First-principles data

Formula & Symmetry & Case & Theory & Remark & Result \\
\hline
WMoTe$_{4}$ & - & 2D form, -0.8% biaxial strain in its plane & PBE & - & energy relative to the unstrained structure 1.755 meV per atom; mean normal membrane stress (tension positive) -0.861 N/m \\
zinc-blende ZnSe & - & +3% biaxial strain in the (001) plane & MACE-MPA-0 (machine-learned potential) & - & energy relative to the unstrained structure 8.448 meV per atom; mean in-plane stress σ$_{∥}$ (positive = tensile) 1.823 GPa \\
anatase (titania) & - & -1% biaxial strain in the (110) plane & RPBE & - & energy relative to the unstrained structure 1.474 meV per atom; mean in-plane stress σ$_{∥}$ (positive = tensile) -1.999 GPa \\
In$_{2}$GaSb$_{3}$ & P3m1 & +4.5% biaxial strain in the (10-10) plane & PBEsol & doubtful & energy relative to the unstrained structure 31.98 meV per atom \\
2H-tungsten telluride & - & -4.5% biaxial strain in the (0001) plane, other dimensions held & PBE+rVV10L & - & energy relative to the unstrained structure 56.67 meV per atom; mean in-plane stress σ$_{∥}$ (positive = tensile) -8.767 GPa \\
SnPtS$_{4}$ & P$\bar{3}$m1 & +2.25% biaxial strain in the (0001) plane & PET-OMAD-S+D3(BJ) (machine-learned potential) & doubtful: it relaxed to a cell whose proportions differ from the given one's by over 8% & energy relative to the unstrained structure 8.811 meV per atom; mean in-plane stress σ$_{∥}$ (positive = tensile) 3.511 GPa \\
nickel(II) bromide & - & 2D form, +1% uniaxial strain in its plane, at right angles to a shortest lattice vector & PET-OMat-S (machine-learned potential) & - & energy relative to the unstrained structure 0.555 meV per atom; in-plane uniaxial stress (+ tensile, − compressive) 0.443 N/m \\
2H-zinc sulphide & - & +2% biaxial strain in the (0001) plane, other dimensions held & PBE & - & energy relative to the unstrained structure 7.336 meV per atom; mean in-plane stress σ$_{∥}$ (positive = tensile) 3.028 GPa \\
LaMnCo & Imma & +3% biaxial strain in the (001) plane & PET-OMat-S (machine-learned potential) & - & energy relative to the unstrained structure 0.563 meV per atom; mean in-plane stress σ$_{∥}$ (positive = tensile) 0.686 GPa \\
strontium digallide & P6/mmm & -0.8% uniaxial strain along [1-100] & PET-OMAD-S (machine-learned potential) & - & energy relative to the unstrained structure 0.413 meV per atom; uniaxial normal stress (compression negative) -0.676 GPa \\
Zn$_{5}$C$_{2}$Te & P$\bar{6}$2m & -3% biaxial strain in the (0001) plane, other dimensions held & PBE+D3 & - & energy relative to the unstrained structure 17.61 meV per atom; mean in-plane stress σ$_{∥}$ (positive = tensile) -6.048 GPa \\
TaVO5 & P21/m & +3.6% shear strain between [100] and [010] & PET-OMAD-S+D3(BJ) (machine-learned potential) & doubtful: the cells may differ in a second way, such as a distortion that only some of them made, so their differences needn't come from the stated change & energy relative to the unstrained structure 2.840 meV per atom; tangential stress 2.275 GPa \\